First-principles data

Rb2PtSe2 [Immm] was studied in DD-r²SCANH with spin-orbit coupling, where its bandgap difference (lowest direct − fundamental, DD-r2SCANH) equals 0.54 eV.
Within DD-r²SCANH with spin-orbit coupling, PtSnS [Pca21] is found to have a bandgap difference (lowest direct − fundamental, DD-r2SCANH) of 0.19 eV.
Within DD-r²SCANH, Li<sub>2</sub>CaSiO<sub>4</sub> [I-42m, No. 121] is found to have a bandgap difference (lowest direct − fundamental, DD-r2SCANH) of 0.50 eV.
A-La<sub>2</sub>O<sub>3</sub> was studied in DD-r²SCANH with spin-orbit coupling, where its bandgap difference (lowest direct − fundamental, DD-r2SCANH) equals 0.13 eV.
Within DD-r²SCANH with spin-orbit coupling, FrLaO<sub>2</sub> [P6<sub>3</sub>/mmc, No. 194] is found to have a bandgap difference (lowest direct − fundamental, DD-r2SCANH) of 0.00 eV.
Ga<sub>2</sub>Se<sub>3</sub> [R3m, No. 160] was studied in DD-r²SCANH with spin-orbit coupling, where its bandgap difference (lowest direct − fundamental, DD-r2SCANH) equals 0.19 eV.
Within DD-r²SCANH with spin-orbit coupling, CaI2 [Fd-3m] is found to have a bandgap difference (lowest direct − fundamental, DD-r2SCANH) of 0.00 eV.
Within DD-r²SCANH with spin-orbit coupling, NaSrLaF6 [P3] is found to have a bandgap difference (lowest direct − fundamental, DD-r2SCANH) of 0.00 eV.